First-principles data

bixbyite In2O3 (Ia-3), N on O's site next to Si on In's site, charge +3, spin 1/2, on the In site with 6 O at a mean 2.19 Å, about C1 symmetry, nucleus: In with 5 O at 2.12 to 2.15 Å, 3.0 Å from the atom with the most spin; DD-PBE0 on HSE06 geometries (remark: the isotropic part lacks core polarization); ¹¹⁵In isotropic hyperfine constant: -14.3 MHz; anisotropic ¹¹⁵In hyperfine interaction constant b (A∥ = a + 2b): 0.85 MHz
Cl-doped amorphous Ga-Zn-O (one Cl_O, Ga:Zn = 1:5), O site, first coordination shell in the undefected structure: 2 Ga (1.80, 1.82 Å) + 1 Zn (1.96 Å); HSE06 (relaxed in HSE06) (remark: a learned potential made the glass; not checked against measurements; one site in one model); reaction energy ΔE for V_O (charge 0) + ½Cl2 → filled site (charge +1) with EF at the conduction band minimum (negative if favourable): -0.50 eV; reaction energy ΔE for V_O (charge +2) + ½Cl2 → filled site (charge +1) with EF at the conduction band minimum (negative if favourable): -2.16 eV
substitutional N on the O site in freestanding BiOCl monolayer; HSE06 hybrid DFT (remark: a further charge may be stable); most stable charge state for EF at midgap: -1 e; maximum stable defect charge q_max: 2 e; most negative stable charge state: -1 e
gas-phase ion-pair formation e⁻ + TaCl(NMe2) → TaCl⁺ + NMe2⁻ + e⁻; ωB97M-V//ωB97X-D3(BJ) (remark: not checked against measurements; a ground state's spin is unsure; spin-contaminated); thermochemical threshold at 0 K: 11.33 eV
glassy InGaZnO4, In atom (bonded to 6 O at 2.09 to 2.60 Å), quenched structure 2, no defects; r2SCAN meta-GGA (remark: such values missed their lab check, which had only other elements; a learned potential made the glass); C_Q(¹¹⁵In): 124 MHz; quadrupolar asymmetry: 0.40
single Y atom on unsupported graphene with a six-carbon pore, one hexagon in size, whose 6 pore-edge atoms are substituted by N; r²SCAN+rVV10 (remark: not checked against measurements; the atom falls into the opening, which then holds it; leaving the opening costs more); cross-layer diffusion barrier starting at the landing site: 0.00 eV
hydroxylated (001) surface of anatase TiO2 with 4.7 terminal OH groups per nm², C atom (bonded to 3 H and Si; one of 3 alike) of intact adsorbed SiMe3(NMe2), coverage = 0.78/nm2; r²SCAN ΔSCF on r²SCAN+rVV10 geometries (remark: not checked against measurements; the real surface's full reconstruction is left out; at best metastable, as a reacted form is lower); C 1s core-level shift relative to C bonded to 3 H and one Si in gas-phase SiMe3(NMe2): -0.41 eV; initial-state shift ΔE_init(C 1s) relative to C bonded to 3 H and Si in a free Me3SiNMe2 molecule: 0.78 eV; final-state term of ΔEB(C 1s) relative to C bonded to 3 H and Si in gaseous (CH3)3SiN(CH3)2: -1.19 eV
gas-phase dissociative ionization e⁻ + WCl5(SMe) → WCl4(SMe)⁺ + Cl + 2 e⁻; B2GP-PLYP-D3(BJ)//ωB97X-D3(BJ) (remark: not checked against measurements); thermochemical threshold at 0 K: 10.11 eV
a parallel bilayer of PtSe2 on SnS2 in AbC AbC stacking, sites lettered from the bottom, anions in capitals, strained to a common lattice; rev-vdW-DF2 (remark: not checked against measurements); dipole potential step (upper vacuum relative to lower vacuum): 10.2 mV; interlayer shear phonon frequency with the layers treated as rigid: 21.4 cm-1; interlayer breathing mode frequency in the rigid-layer approximation: 26.8 cm-1
hydrogenated amorphous silicon carbon nitride (SiCN:H) with 21 at.% H (model composition Si46N32C26H28), reaction Si-C + NH3 → Si-NH2 + H-C of one molecule with one Si-C bond, at one 1.91 Å bond picked for a low product, with the attacked Si bonded to 2 N and 2 C, and the leaving C to 1 H and 3 Si at angles of 84°, 114° and 122° to the bond, with the molecule beside it, before it reacts; r²SCAN+rVV10 (remark: the glass is a bond-switching model); net atomic charge on the attacked Si (Bader): 2.95 e; atoms-in-molecules (AIM) net charge of the leaving carbon: -2.05 e; Bader effective charge of the N atom originating from the molecule: -1.34 e; QTAIM charge of the transferred H atom: 0.46 e
substitutional N at the O site in a-InGaZnO with In:Ga:Zn = 5:1:3, original O-site coordination: 1 Zn + 3 In at 2.06, 2.09, 2.12 and 2.46 Å, respectively; HISS (remark: a learned potential made the glass; not checked against measurements, and a related check on crystals missed; a single hole may be bound too weakly; one site in one model); (+1/0) level's depth below the conduction band minimum: 1.16 eV; (0/−1) level's depth below the conduction band minimum: 0.61 eV; (+1/0) level relative to the valence band maximum: 1.78 eV; (0/−1) level relative to the valence band maximum: 2.34 eV
cubic diamond (C), Pd_C defect, +2 charge state, 1 × 10²⁰ defects per cm³, at 300 K within the relaxation time approximation, excluding scattering by free carriers; PBEsol (partly with r²SCAN force constants) + T-matrix and Boltzmann transport (remark: the same calculation in r2SCAN missed its lab check on dopants that give free carriers; from a small supercell, whose images affect the defect strongly); ν at 50% cumulative κL: 12 THz; phonon mean-free-path threshold below which 50% of heat conduction occurs: 180 nm
amorphous SiO2 with 4.1 Si-CH3 per nm², etch step (*O)3Si(CH3) + HF(g) → (*O)2SiF(CH3) + *OH (HF breaking the Si-O back bond), at the Si that starts bonded to O at 1.61, O at 1.64, O at 1.66 and C at 1.84 Å, whose 1.66 Å bond breaks, 1.45 nm² cell; HSE06-D3(BJ)//r²SCAN+rVV10 with a ωB97M-V cluster correction (remark: not checked against measurements; one patch of a glass that a learned potential made; one site of one small amorphous model); adsorption energy of the pre-reaction complex (negative if exothermic): -0.39 eV
deprotonation of [Hf(C6H5O7)(OH)(H2O)3] to [Hf(C6H5O7)(OH)2(H2O)2]⁻ and H⁺ in aqueous solution, ligand, in any protonation state: citrate; ωB97M-V/SMD//B3LYP-D4 with no outer waters and a literature proton hydration energy (remark: this method missed its lab check; the method's mean absolute error on like measurements is 4.1 log units); −log₁₀ Ka (T = 25 °C): 2.4; standard free energy of reaction (ΔG°_r, 25 °C): 13.7 kJ mol⁻¹
the reaction chain-C6* → CCCCC* + C* on Al-terminated Al3Ta(110), chain-C6: a chain of bare carbon atoms; optB88-vdW//rev-vdW-DF2 (remark: the same calculation in rev-vdW-DF2 missed its lab check); activation energy from the adsorbed reactant: 1.23 eV
free pair of neutral selenium and iodine atoms, lowest unrestricted SCF solution located; scalar-relativistic ωB97M-V (remark: unlike r2SCAN's); N↑ − N↓ at 0.6 Å separation: 3; N↑ − N↓ at 0.7 Å separation: 1
gas-phase ion-pair formation e⁻ + GeMe2(tBu) → GeMe2⁻ + tBu⁺ + e⁻; B2GP-PLYP-D3(BJ)//ωB97X-D3(BJ) (remark: not checked against measurements); thermochemical threshold at 0 K: 7.98 eV
ScIrGe (Pnma), crystal structure from r2SCAN, cell edges b, a, c in order of increasing length; HSE06 hybrid DFT (remark: its Fermi surface is small, so slight doping could change this greatly); areal ballistic conductance for transport normal to the (111) plane: 0.0479 ×10¹⁵ S/m²
TiN (Fm-3m), aluminum interstitial migration; PBEsol on r²SCAN geometries (remark: not checked against measurements); migration energy for three-dimensional diffusion: 1.89 eV; E_sol of Al at the highest saddle point (μ_Al = E_bulk): 10.04 eV
Ti (P6_3/mmc), H interstitial at the 1/3⟨11-20⟩{1-100} edge dislocation, Burgers vector b = 1/3⟨11-20⟩, dislocation line ∥ [0001], glide plane (1-100), defect spacing along the line 9.2 Å; RPBE on PBEsol geometries (remark: the same calculation in r2SCAN missed its lab check in other metals); defect–dislocation binding energy, positive for attraction: 0.20 eV
decomposition of adsorbed AlH(CH3)2 to adsorbed AlH(CH3) and adsorbed CH3 on Al/Sc-terminated Al3Sc(111); optB88-vdW//rev-vdW-DF2 (remark: this method puts whole depositions too far uphill); reaction energy with each species adsorbed separately: -0.20 eV
C2H5(ads) → C2H4(ads) + H(ads) on Si-terminated NiSi2(111); optB88-vdW//rev-vdW-DF2 (remark: not checked against measurements); reaction energy with each species adsorbed separately: 0.54 eV
reaction Ni(CH2CHCH2)(CH2CHCH)* → Ni(CH2CHCH2)* + CH2CHCH* on Ni-terminated δ-Ni2Si(100) (axes b < a < c); RPBE//rev-vdW-DF2 (remark: this method puts whole depositions too far uphill); reaction energy with each species adsorbed separately: -0.08 eV
polar orthorhombic (Pca21) ZrO2, +1% biaxially strained (001) film, homogeneous polarization reversal along the T-phase path; DFT (PBEsol) (remark: not checked against measurements); polarization switching barrier: 43.6 meV per formula unit; spontaneous polarization Ps (half the switched charge along c): 50.8 μC/cm2
β-Si3N4(0001) with 6.0 NH2 and 6.0 NH per nm², band of the symmetric N-H stretch of NH2 bonded to Hf and Si (one mode per cell) at the reacting site after the step N-H* + Hf(NMe2)4 → N-Hf(NMe2)3* + HNMe2, 1.5 nm² cell; DFT (PBEsol) (remark: the product may have lower forms); mean bond length ⟨r⟩ of the stretching bonds: 1.028 Å
wurtzite GaN, Ni_i defect, charge +1, spin 1/2, about Cs symmetry, nucleus: N with 1 Ni at 1.92 Å and 4 Ga at 1.93 to 2.10 Å, 1.92 Å from the atom with the most spin; PBEsol on HSE06 geometries; ¹⁴N isotropic hyperfine coupling constant: 3.03 MHz; b(¹⁴N) in A∥ = a + 2b: 4.88 MHz; ¹⁴N nuclear quadrupole coupling constant: -0.71 MHz; net unpaired spin inside the atomic Voronoi polyhedron: 0.100 electrons
H-passivated Ge(110), reaction SnCl4(g) + H* → SnCl3* + HCl(g) (exchange with a surface group; the two bonds swap partners) at a surface Ge atom, 1.36 nm² slab cell; transition-state theory on HSE06-D3(BJ)//r²SCAN+rVV10 (remark: not checked against measurements); log10 r (r in s⁻¹ per free site), from the gas phase at 1 Torr and 300 °C: -7.3; log10 r (r in s⁻¹ per free site), from the gas phase at 1 Torr and 400 °C: -5.8; log10 r (r in s⁻¹ per free site), from the gas phase at 1 Torr and 500 °C: -4.8; log10 of the rate coefficient in s⁻¹ for crossing the barrier out of the adsorbed state at 300 °C: 0.1; log10 of the rate coefficient in s⁻¹ for crossing the barrier out of the adsorbed state at 400 °C: 2.0; log10 of the rate coefficient in s⁻¹ for crossing the barrier out of the adsorbed state at 500 °C: 3.5
gas-phase reaction Ag(dmae) → Ag + dmae, dmae: 2-dimethylaminoethoxo; ωB97M(2)//PBE0-D3(BJ) (remark: not checked against measurements); BDE at 298 K: 223.6 kJ mol⁻¹
gas-phase reaction FeCp2 + HF → FeCpF + CpH; r²SCAN-D4//PBE0-D3(BJ) (remark: not checked against measurements); enthalpy of reaction at 298 K: 117.9 kJ mol⁻¹
bond scission of adsorbed SiH3F that gives SiH2F* and H* on molybdenum (321); RPBE//rev-vdW-DF2 (remark: not checked against measurements); reaction energy with each species adsorbed separately: -0.99 eV
amorphous Al2O3 with 7.2 OH/nm², tricarbonyl(cycloheptatriene)molybdenum adsorbed on a full inhibitor layer of bis(dimethylamino)dimethylsilane (bound by SiMe2(NMe2)2 + H* → SiC4H12N* + C2H7N; 1.8 per nm²), lateral cell area: 1.11 nm²; HSE06-D3(BJ)//r²SCAN+rVV10 (remark: not checked against measurements; one patch of a glass that a learned potential made; the slab has a lower form); non-dissociative adsorption energy (negative if bound): -0.72 eV
the Σ59 (553)[1-10] symmetric tilt grain boundary in diamond-cubic Si; HSE06 hybrid DFT (remark: from thin grains and few k-points, so it can be tenths of an eV off; the cell has a built-in field; may depend on the cell's size); calculated Eg: 1.19 eV; highest occupied level minus bulk valence band maximum: -0.10 eV; lowest unoccupied state energy referenced to the bulk conduction-band minimum: -0.05 eV